DFT results

Within DFT-r2SCAN, tetragonal potassium niobate (+2% (110) biaxial strain, out-of-plane dimension fixed) is found to have a strain energy of 8.725 meV per atom and a direction-averaged in-plane stress σ$_{ip}$ (positive for tension) of 5.512 GPa.
Within PET-OMAD-S (machine-learned potential), spinel zinc gallate [Fd$\bar{3}$m] (+0.5% isotropic strain within the (001) plane) is found to have a strain energy of 0.379 meV per atom and a direction-averaged in-plane stress σ$_{ip}$ (positive for tension) of 1.151 GPa.
Within DFT-r2SCAN, tetragonal zirconia (under +2.25% shear between [001] and [110]) is found to have a strain energy of 0.548 meV per atom and a τ of 0.677 GPa.
Within DFT (LDA), cubic CsPbCl3 [Pm-3m] (+1% uniaxial strain along [110]) is found to have a strain energy of 0.171 meV per atom and a uniaxial stress σ (positive in tension) of 0.166 GPa.
Within DFT-r2SCAN, Rb$_{2}$K$_{2}$ZnP$_{2}$ [R$\bar{3}$m] (uniaxial strain ∥ [1$\bar{1}$00]: +2.4%) is found to have a strain energy of 1.469 meV per atom and a uniaxial stress σ (positive in tension) of 0.564 GPa.
Within PET-MAD-S 1.6 (machine-learned potential), LaNiAs$_{2}$ [P4/nmm] (+1% isotropic strain within the (001) plane) is found to have a strain energy of 1.114 meV per atom and a direction-averaged in-plane stress σ$_{ip}$ (positive for tension) of 0.871 GPa.
Within SevenNet-0 (machine-learned potential), FePtNi4 [Cmmm] (+3% biaxial strain in the (100) plane) is found to have a strain energy of 8.685 meV per atom and a direction-averaged in-plane stress σ$_{ip}$ (positive for tension) of 3.580 GPa.
β-MoSi2 [P6222] (-1.5% uniaxial strain along [0001]) was studied in DFT-r2SCAN, where its strain energy equals 3.785 meV per atom and its uniaxial stress σ (positive in tension) equals -6.055 GPa.
Within PET-OMAD-S (machine-learned potential), Ba3Y4O9 [R3] (+2% biaxial strain in the (10-10) plane) is found to have a strain energy of 7.656 meV per atom and a direction-averaged in-plane stress σ$_{ip}$ (positive for tension) of 3.640 GPa.
C11H17NO3 [P1] (+0.75% uniaxial strain along [001]) was studied in rVV10, where its strain energy equals -0.034 meV per atom and its uniaxial stress σ (positive in tension) equals 0.158 GPa.
Bi$_{2}$TeI [R$\bar{3}$m] (-1.6% isotropic strain within the (0001) plane) was studied in DFT (LDA), where its strain energy equals 2.952 meV per atom and its direction-averaged in-plane stress σ$_{ip}$ (positive for tension) equals -0.864 GPa.
SrRhNiBiSb [P4/nmm] (+6.75% shear strain between [100] and [001]) was studied in DFT-PBEsol (remark: doubtful), where its strain energy equals 9.323 meV per atom.